First-principles data

1. non-crystalline InGaZnO$_4$, O atom (neighbours In at 2.02 Å (which has 4 O), In at 2.10 Å (6 O), In at 2.24 Å (4 O); 3.09 Å from the defect) at an O vacancy holding one H (charge 0; as H on metal; the missing O was bonded to 1 In, 1 Ga and 1 Zn; nearest metals Ga at 1.6 Å, In at 1.8 Å, Ga at 2.6 Å, Ga at 3.5 Å and Ga at 3.6 Å): r2SCAN meta-GGA (remark: not checked against measurements; a learned potential made the glass; the structure isn't a minimum in HSE06; this form is never the stable one in HSE06) Fermi contact coupling A$_{iso}$ of ¹⁷O -62.9 MHz, principal value of A(¹⁷O) with the smallest magnitude -52.1 MHz, ¹⁷O hyperfine tensor eigenvalue of second-largest magnitude -52.4 MHz, ¹⁷O hyperfine principal value (largest in magnitude) -84.3 MHz